Calculated properties

[DFT (r2SCAN)] I5 Li4 Na1 (I4/mmm, No. 139): r2SCAN gap without SOC = 4.99 eV
[DFT (r2SCAN)] B1 Cl2 Cs1 F4 Pb1 (P-4m2, No. 115): r2SCAN gap without SOC = 3.98 eV
[DFT (r2SCAN)] Ba9Ca3Mo4N16 (P21): r2SCAN gap without SOC = 2.38 eV
[DFT (r2SCAN)] F1 Te1 Tl3 (Pm-3m, No. 221): r2SCAN gap without SOC = 0.31 eV
[DFT (r2SCAN)] Br2 H1 K1 Mg1 (P4/mmm, No. 123): r2SCAN gap without SOC = 3.54 eV
[DFT (r2SCAN)] Cr1 N1 O9 Rb1 U1 (P2_1/c, No. 14): r2SCAN gap without SOC = 2.48 eV
[DFT (r2SCAN)] In1 O2 Tl1 (R-3m, No. 166): r2SCAN gap without SOC = 1.00 eV
[DFT (r2SCAN)] Ba1 Ca1 I4 (P2/m, No. 10): r2SCAN gap without SOC = 3.66 eV
[DFT (r2SCAN)] Ac1 Rb1 S1 Se1 (R3m, No. 160): r2SCAN gap without SOC = 3.16 eV
[DFT (r2SCAN)] Cs1 Po4 Rb2 Ta1 (I-42m, No. 121): r2SCAN gap without SOC = 1.34 eV
[DFT (r2SCAN)] RbBrCl4 (P-1): r2SCAN gap without SOC = 2.16 eV
[DFT (r2SCAN)] RbPbCuS2 (P2/c): r2SCAN gap without SOC = 1.19 eV
[DFT (r2SCAN)] C13H15ClMoO3 (P-1, No. 2): r2SCAN gap without SOC = 2.48 eV
[DFT (r2SCAN)] K3 Rb3 S4 Te2 (P-62m, No. 189): r2SCAN gap without SOC = 0.72 eV
[DFT (r2SCAN)] Ni1 O8 P2 Sr1 (C2/m, No. 12): r2SCAN gap without SOC = 0.80 eV
[DFT (r2SCAN)] C4H14O6P2Sn (P2_1/c, No. 14): r2SCAN gap without SOC = 6.16 eV
[DFT (r2SCAN)] F6 Pd1 Sr1 (R-3, No. 148): r2SCAN gap without SOC = 2.59 eV
[DFT (r2SCAN)] Li2 Rb1 S4 V1 (Ama2, No. 40): r2SCAN gap without SOC = 1.73 eV
[DFT (r2SCAN)] K4SrSi3O9 (Ama2): r2SCAN gap without SOC = 4.94 eV
[DFT (r2SCAN)] C14H16N2O3 (P-1, No. 2): r2SCAN gap without SOC = 2.60 eV
[DFT (r2SCAN)] H10 Ra4 Sr1 (R-3m, No. 166): r2SCAN gap without SOC = 1.47 eV
[DFT (r2SCAN)] Na2 Ni1 S2 (Cmc2_1, No. 36): r2SCAN gap without SOC = 0.91 eV
[DFT (r2SCAN)] RbBe4P3 (P4/mmm): r2SCAN gap without SOC = 1.10 eV
[DFT (r2SCAN)] B1 Cs1 K2 P2 (C2/c, No. 15): r2SCAN gap without SOC = 2.12 eV
[DFT (r2SCAN)] B2 Ba2 Cl1 O6 Y1 (P2_1/m, No. 11): r2SCAN gap without SOC = 4.76 eV
[DFT (r2SCAN)] Ca1 Cl4 K2 (Pbam, No. 55): r2SCAN gap without SOC = 5.89 eV
[DFT (r2SCAN)] C2H4ONF (P-1, No. 2): r2SCAN gap without SOC = 5.15 eV
[DFT (r2SCAN)] I1 O6 Pa1 (R-3, No. 148): r2SCAN gap without SOC = 2.86 eV
[DFT (r2SCAN)] K2Ag2GeBr6 (C2/m): r2SCAN gap without SOC = 2.16 eV
[DFT (r2SCAN)] Cu1 Sr1 Te3 Y1 (P2_1/m, No. 11): r2SCAN gap without SOC = 0.58 eV
[DFT (r2SCAN)] Ag1 I3 Li2 (Cc, No. 9): r2SCAN gap without SOC = 3.54 eV
[DFT (r2SCAN)] Hg2 Li2 O6 Te1 (C2/m, No. 12): r2SCAN gap without SOC = 2.29 eV